When isolated Li atom on substrate-free 1H-MoS₂ single layer with two side-by-side through-thickness S divacancies (at the transition state for passing through) is calculated with r2SCAN+rVV10, the vertical distance from the sheet midplane is 0.00 Å, the Li Bader charge is 0.84 e, the Hirshfeld-partitioned spin magnetization on Li is 0.04 Bohr magnetons, the net magnetic moment (spin) is 1 Bohr magnetons, the r_min(Li–Mo) is 2.26 Å and the deformation energy of the sheet is 1.33 eV.
We ran optB88-vdW//rev-vdW-DF2 on the reaction chain-C6* → 2 CCC* on Si-terminated tetragonal MoSi2(112) (chain-C6: a chain of bare carbon atoms) (remark: the same calculation in rev-vdW-DF2 missed its lab check) and found that its ETS − EIS, with the adsorbed reactant as initial state is 2.60 eV.